Computed values

solid Ti(C9H19O4Si2)2(OSiMe3)2 (C9H19O4Si2 has SMILES C[Si](C)(C)OC(=O)C=C([O-])O[Si](C)(C)C), molecular crystal, space group C2/c, 2 formula units per primitive cell, hypothetical packing copied from the Zr analogue by rev-vdW-DF2 → mean r(Ti–O) 1.973 Å, shortest nonbonded H...H distance between molecules 2.28 Å, closest approach of carbon and hydrogen atoms in different molecules 2.87 Å, closest approach of oxygen and hydrogen atoms in different molecules 2.69 Å
amorphous Ga-Zn-O with Ga:Zn = 5:1, O atom (neighbours Ga at 1.84 Å (which has 4 O), Ga at 1.87 Å (4 O), Ga at 1.88 Å (5 O); 1.93 Å from the defect) at an O vacancy (charge +2; the missing O was bonded to 3 Ga; nearest metals Ga at 2.0 Å, Ga at 2.1 Å, Ga at 2.7 Å, Ga at 2.9 Å and Ga at 3.3 Å) by DFT (r2SCAN) (remark: such values missed their lab check; a learned potential made the glass; includes a lasting rearrangement of the glass) → nuclear quadrupole coupling constant C_Q of ¹⁷O 5.28 MHz, quadrupolar asymmetry parameter ηQ 0.51
elementary step Ir(CH2CHCH2)3* + O* ⟶ Ir(CH2CHCH2)2(CH2CHCH)* + OH* on O-precovered Ir(211) at 7.7 O per nm², simulation cell of 1.82 nm² in the surface plane by rev-vdW-DF2 (remark: this method missed its lab check on clean surfaces' barriers; a lower path, on which other bonds change too, may exist) → transition-state energy relative to the separately adsorbed reactants 1.11 eV
HfO2, tetragonal, S.G. P42/nmc, N on 3.12% of anion sites, compensating O vacancies on 1.56% of O sites, lattice-matched to the (001) plane of the polar phase at 0% biaxial strain, in its own lowest-energy orientation, Hf32O61N2 supercell by DFT-LDA (remark: not checked against measurements; the tetragonal cell is distorted, and is tetragonal only on average) → short lattice constant of the pseudocubic cell 4.980 Å, pseudocubic lattice parameter bpc, with apc ≤ bpc ≤ cpc 5.036 Å, pseudocubic long-axis length 5.178 Å
amorphous In-Zn-O with In:Zn = 2:1, In atom (bonded to 5 O at 2.06 to 2.14 Å), non-defective cell, melt-quench realization 7 by HSE06 on r2SCAN geometries (remark: such values missed their lab check, which had only other elements; a learned potential made the glass) → ¹¹⁵In C_Q 156 MHz
Ge(100)-(2×1), with one OH and one H on each dimer, and every OH on the same side of the row, etch step (*Ge)2(*GeH)Ge(OH) + HF(g) → (*Ge)2(*GeH)GeF + H2O(g) (HF replacing OH), at the Ge that starts bonded to O at 1.80, Ge at 2.44, Ge at 2.45 and Ge at 2.52 Å, whose 1.80 Å bond breaks, 1.28 nm² cell by HSE06-D3(BJ)//r2SCAN+rVV10 with a CCSD(T) cluster correction (remark: not checked against measurements) → adsorption energy E_ads before reaction (negative = exothermic) -0.67 eV, reaction energy ΔEr (free reactants → free products) -0.19 eV, reaction energy from separated reactants to adsorbed products -0.70 eV, desorption energy E_des of the volatile product 0.51 eV
interfacial H in the Cu(111)/N-TaN(0001) coincidence interface (N-terminated TaN, WC structure type), most compressed Cu site, solute density 1/0.66 nm⁻², coincidence cell 4:3, twist 30°, ε(TaN) = -0.6%, -0.6% by DFT (r2SCAN) (remark: not checked against measurements; an idealized interface, with no sites tried inside the TaN) → E_seg relative to an interstitial site in bulk Cu (negative if bound) -0.56 eV
m-zirconium oxide, (Ge_Zr + F_i) complex, charge 0, spin 1/2, about C1 symmetry, nucleus: Zr with 8 O at 2.05 to 2.38 Å, 2.23 Å from the atom with the most spin by DD-PBE0 on HSE06 geometries (remark: a lower, rearranged state exists; the isotropic part lacks core polarization) → axial hyperfine parameter b of ⁹¹Zr (defined by A∥ = a + 2b) 0.39 MHz